Simulation summary

Calculations on Ag_Ti in Cr2Ti (space group #227) (25% Ag-doped) with DFT (LDA) yield a density of states within about 0.4 eV of the Fermi energy of 1.064 states/eV per atom.

Calculations on the (100) face of Al9TaTi2 (space group #12) (thickness t = 20.5 Å) with DFT-HSE06 yield an electron work function of 4.28 eV.

With SCAN+rVV10, we obtain for Nb_Ti (site 4 of 4) in ordered Hf0.25Zr0.5Ti1.25N (space group #25) (substituted fraction x = 1/15) a density of states within about 0.4 eV of the Fermi energy of 0.479 states/eV per atom.

Calculations on Pb substituting for Sn in Ti3Sn (space group Pm-3m) (1 in 8) with DFT-PBEsol yield a density of states within about 0.4 eV of the Fermi energy of 1.470 states/eV per atom.

With DFT-r2SCAN, we obtain for S_Te⁰ (next to 1 Cd and 3 Zn) in ordered Cd0.25Zn0.75S0.25Te0.75 (space group #25) (vs. pure elements, 32 atoms/cell) an energy of formation of -0.61 eV.

With PET-OMAD-S (machine-learned potential), we obtain for Ta8W (space group #139) a softest optical mode frequency at q = 0 (negative if unstable) of 56.22 cm^-1.

With DFT-HSE06, we obtain for W_Mo in Cu2MoSe4 (space group #121) (substituted fraction x = 1/5) (remark: doubtful: it includes the strain energy of another functional's geometry) a substitution energy of 0.09 eV.

With DFT-PBEsol, we obtain for Ge3Ru4Ti (space group #139) a density of states within about 0.2 eV of the Fermi energy of 0.138 states/eV per atom, a G_VRH of 82.71 GPa, a Young's modulus (Voigt–Reuss–Hill average) of 222.8 GPa, an elastic stiffness constant C11 of 367.1 GPa, an elastic stiffness constant C12 of 206.7 GPa and an elastic stiffness constant C13 of 153.8 GPa.

With DFT-HSE06, we obtain for K_Ba (9-fold site) in BaSi2-type barium digermanide (substituted fraction x = 1/16) (remark: doubtful: it includes the strain energy of another functional's geometry) a substitution energy of 2.14 eV.

With MACE-MPA-0 (machine-learned potential), we obtain for Ba3Bi4In2 (space group #12) an average volume per atom of 39.0 Å3/atom.

Calculations on Bi_Se (next to 6 Ge) in Ge5Se3SnTe3 (space group #8) (substituted fraction x = 1/9) with DFT-HSE06 yield a calculated largest gap near EF of 0.430 eV and a calculated highest occupied to lowest unoccupied eigenvalue gap of 0.000 eV.

With DFT (LDA), we obtain for V_Sb⁰ in Mn2Na3O6Sb (space group #12) (vs. pure elements, 48 atoms/cell) (remark: doubtful: it includes the strain energy of another functional's geometry) an energy of formation of 0.13 eV.

Calculations on Mo_W⁰ in Mo2Se2Te4W (space group #187) (periodic cell with 36 atoms) with DFT-r2SCAN yield a calculated largest gap near EF of 0.565 eV and a calculated highest occupied to lowest unoccupied eigenvalue gap of 0.565 eV.

Calculations on Hg_Ag in AgCa2In (space group #225) (substituted fraction x = 1/8) with vdW-DF-cx (remark: doubtful: it includes the strain energy of another functional's geometry) yield a substitution energy of -0.69 eV.

With DFT-r2SCAN, we obtain for the (100) surface of YPd3Au4 (space group I4/mmm) (4.1 Å film) (remark: doubtful) a density of states within about 0.2 eV of the Fermi energy of 0.437 states/eV per atom.

With DFT-PBEsol, we obtain for the (10-10) face of Ca3Ga3Ge2Mn (space group #189) (thickness t = 6.0 Å) a density of states within about 0.2 eV of the Fermi energy of 0.768 states/eV per atom, a spin polarisation of the electronic states near the Fermi level of 6.20 % and a largest on-site spin moment of 3.410 μB.

Calculations on Cu substituting for Pd in BaPdGa6 (space group P4/mmm) (1 in 4) with DFT-HSE06 yield a density of states within about 0.4 eV of the Fermi energy of 0.251 states/eV per atom.

Calculations on Y2PtCu4Ga3 (space group P-4m2) with HISS yield a density of states within about 0.4 eV of the Fermi energy of 0.409 states/eV per atom.

With DFT (LDA), we obtain for a neutral Cl interstitial in Tl2MnGeCl6 (space group R-3) (30-atom cell) (remark: not the ground state) a total spin moment ms of the cell of 14 μB and a largest on-site spin moment of 4.665 μB.

Calculations on Pt3PdCoNiSi6 (space group Pm) with PET-OMat-S (machine-learned potential) yield a vt (polycrystal) of 2.483 km/s and a θD^el of 347.1 K.

With DFT-HSE06, we obtain for Ag2S3Sb (space group #44) (remark: doubtful: it includes the strain energy of another functional's geometry) an enthalpy of formation of -0.15 eV/atom.

Calculations on the (001) face of Ag2Ga2Zn3 (space group #12) (thickness t = 19.6 Å) with AM05 yield a density of states within about 0.2 eV of the Fermi energy of 0.304 states/eV per atom.

With DFT-PBEsol, we obtain for V_Ca⁰ in CaGa2Ge2Sr2 (space group #71) (periodic cell with 35 atoms) a density of states within about 0.4 eV of the Fermi energy of 0.311 states/eV per atom.

Calculations on a neutral F interstitial in KH3Cu2P2O8F2 (space group C2/m) (36-atom cell, from the pure elements) with r2SCAN+D3(BJ)-ATM yield an energy of formation of -0.63 eV.